Computed values

## amorphous InGaZnO4 (a-InGaZnO4), In atom (with a share of the trapped electrons; neighbours O at 2.10, 2.12 and 2.15 Å; nearest metal Ga at 3.12 Å; 1.69 Å from the defect) at an O vacancy (charge 0; the missing O was bonded to 3 In and 1 Ga; nearest metals In at 1.7 Å, In at 2.2 Å, Ga at 2.2 Å, In at 2.3 Å and Ga at 3.5 Å)
DFT (r2SCAN) results
remark: not checked against measurements; a learned potential made the glass; it may ionize in a larger cell; with the core hole its sign may differ
initial-state In 1s binding energy relative to the average for indium in the defect-free film: 0.19 eV
change in the atom's initial-state In 1s binding energy on introducing the defect: 0.31 eV

## molybdenum thermal ALD on the Mo(321) surface by alternating MoCl4 and N2H4 pulses, doses: 10 Pa for 2 s then 100 Pa for 10 s, with 5 s purges
a mean-field microkinetic model on r²SCAN+rVV10//rev-vdW-DF2 (worse than guessing on published processes) results
remark: this model missed its lab check; every site acts as a step edge in the model; saturation is unsure, as dense layers rebuild the surface; no growth of Mo, with solid MoN favoured; that may be false, as this functional puts deposition too far uphill
net growth per cycle of molybdenum at a deposition temperature of 100 °C: 0.00 atoms/nm²
net growth per cycle of molybdenum at a deposition temperature of 200 °C: 0.00 atoms/nm²
net growth per cycle of molybdenum at a deposition temperature of 300 °C: 0.00 atoms/nm²